First-principles data

In6P3BiSb2 (P3m1) / PET-MAD-S 1.6 (machine-learned potential) / C44 20.52 GPa / Hill-averaged Poisson ratio 0.305 / polycrystalline longitudinal elastic wave velocity vl 3.759 km s⁻¹ / transverse acoustic velocity vT in polycrystalline form 1.991 km s⁻¹ / Debye characteristic temperature from elastic data 211.8 K
TlGaSeTe (R3m) / r2SCAN+D3(BJ) / C44 8.83 GPa / Hill-averaged Poisson ratio 0.265
FePtAl2 (P4/mmm) / SevenNet-0 (machine-learned potential) / C44 85.17 GPa / Hill-averaged Poisson ratio 0.375 / polycrystalline longitudinal elastic wave velocity vl 5.129 km s⁻¹ / transverse acoustic velocity vT in polycrystalline form 2.297 km s⁻¹ / Debye characteristic temperature from elastic data 328.3 K
Ba8InN4 (R-3m) / PET-OMat-S (machine-learned potential) / C44 3.47 GPa / Hill-averaged Poisson ratio 0.322 / polycrystalline longitudinal elastic wave velocity vl 2.377 km s⁻¹ / transverse acoustic velocity vT in polycrystalline form 1.218 km s⁻¹ / Debye characteristic temperature from elastic data 121.0 K